Computed values

formula, symmetry, method, result
LaPd2SnSb, P4/nmm, r2SCAN, "electrons per atom (filled shells, La 5d) 2.0; band centre from the Fermi level (filled shells, La 5d) -2.25 eV; electrons per atom (filled shells, La 4f) 0.2; band centre from the Fermi level (filled shells, La 4f) -1.67 eV; electrons per atom (filled shells, Pd 4d) 9.3; band centre from the Fermi level (filled shells, Pd 4d) -3.37 eV"
IrNi₂ScB, "P4/mmm, no. 123", r2SCAN, "electrons per atom (filled shells, B 2p) 2.9; band centre from the Fermi level (filled shells, B 2p) -5.18 eV"
Ni3Rh3Ir2, C2/m, r2SCAN, "electrons per atom (filled shells, Ni 3d) 8.7; band centre from the Fermi level (filled shells, Ni 3d) -2.12 eV; electrons per atom (filled shells, Rh 4d) 8.2; band centre from the Fermi level (filled shells, Rh 4d) -3.26 eV; electrons per atom (filled shells, Ir 5d) 7.9; band centre from the Fermi level (filled shells, Ir 5d) -3.75 eV"
Al₄Ni₁₅Sb, "P4/mmm, no. 123", r2SCAN, "electrons per atom (filled shells, Ni 3d) 8.9; band centre from the Fermi level (filled shells, Ni 3d) -2.05 eV; electrons per atom (filled shells, Al 3p) 2.4; band centre from the Fermi level (filled shells, Al 3p) -4.34 eV; electrons per atom (filled shells, Sb 5s) 1.6; band centre from the Fermi level (filled shells, Sb 5s) -10.94 eV"
Ba3Pt2Ga2, Immm, r2SCAN, "electrons per atom (filled shells, Ba 5p) 6.0; band centre from the Fermi level (filled shells, Ba 5p) -13.96 eV; electrons per atom (filled shells, Pt 5d) 9.3; band centre from the Fermi level (filled shells, Pt 5d) -2.93 eV; electrons per atom (filled shells, Ga 4s) 1.4; band centre from the Fermi level (filled shells, Ga 4s) -6.18 eV"
Si₂Te, "Cmcm, no. 63", r2SCAN+rVV10, "electrons per atom (filled shells, Si 3p) 2.7; electrons per atom (filled shells, Te 5s) 1.8; band centre from the Fermi level (filled shells, Te 5s) -11.71 eV; electrons per atom (filled shells, Te 5p) 4.2; band centre from the Fermi level (filled shells, Te 5p) -3.29 eV"
Hf2SnC, R3m, r2SCAN, "electrons per atom (filled shells, C 2p) 3.3; band centre from the Fermi level (filled shells, C 2p) -3.87 eV"
C₂₂H₂₈Br₂N₄O₂PdS₂, "P-1, no. 2", r2SCAN+rVV10, "electrons per atom (filled shells, N 2p) 3.6; band centre from the valence band top (filled shells, N 2p) -6.09 eV; electrons per atom (filled shells, H 1s) 0.7; band centre from the valence band top (filled shells, H 1s) -5.55 eV; electrons per atom (filled shells, Pd 4d) 9.0; band centre from the valence band top (filled shells, Pd 4d) -1.66 eV"
KGdS₂O₈, "P-1, no. 2", r2SCAN, "electrons per atom (filled shells, K 3p) 6.0; band centre from the valence band top (filled shells, K 3p) -10.82 eV; electrons per atom (filled shells, Gd 5d) 1.1; band centre from the valence band top (filled shells, Gd 5d) -4.16 eV; electrons per atom (filled shells, Gd 4f) 7.1; band centre from the valence band top (filled shells, Gd 4f) -2.64 eV"
PtAg₂Br₄, "Cmce, no. 64", r2SCAN+rVV10, "electrons per atom (filled shells, Ag 4d) 9.9; band centre from the valence band top (filled shells, Ag 4d) -2.73 eV; electrons per atom (filled shells, Pt 5d) 8.8; band centre from the valence band top (filled shells, Pt 5d) -2.22 eV; electrons per atom (filled shells, Br 4p) 5.4; band centre from the valence band top (filled shells, Br 4p) -3.40 eV"
SrCdAsH, P63mc, r2SCAN, "electrons per atom (filled shells, H 1s) 1.6; band centre from the valence band top (filled shells, H 1s) -3.54 eV"
Ni₅FeAs, "P4/mmm, no. 123", r2SCAN, "electrons per atom (filled shells, As 4p) 3.9; band centre from the Fermi level (filled shells, As 4p) -5.20 eV"
GaPd₅Te, "P4/mmm, no. 123", r2SCAN, "electrons per atom (filled shells, Pd 4d) 9.3; band centre from the Fermi level (filled shells, Pd 4d) -3.25 eV; electrons per atom (filled shells, Ga 4s) 1.2; band centre from the Fermi level (filled shells, Ga 4s) -7.09 eV; electrons per atom (filled shells, Ga 4p) 2.0; band centre from the Fermi level (filled shells, Ga 4p) -4.22 eV"
Ba3Pd7Al2, R-3m, r2SCAN, "electrons per atom (filled shells, Ba 5p) 5.9; band centre from the Fermi level (filled shells, Ba 5p) -13.89 eV; electrons per atom (filled shells, Pd 4d) 9.5; band centre from the Fermi level (filled shells, Pd 4d) -3.05 eV; electrons per atom (filled shells, Al 3p) 2.2; band centre from the Fermi level (filled shells, Al 3p) -3.38 eV"
V₂RhAg₂Se₆, "P-1, no. 2", r2SCAN, "electrons per atom (filled shells, Se 4p) 4.5; band centre from the valence band top (filled shells, Se 4p) -3.13 eV"
AuNbZr₂, "P4/mmm, no. 123", r2SCAN, "electrons per atom (filled shells, Zr 4d) 3.1; band centre from the Fermi level (filled shells, Zr 4d) -1.68 eV; electrons per atom (filled shells, Nb 4d) 4.4; band centre from the Fermi level (filled shells, Nb 4d) -1.29 eV; electrons per atom (filled shells, Au 5d) 9.5; band centre from the Fermi level (filled shells, Au 5d) -5.33 eV"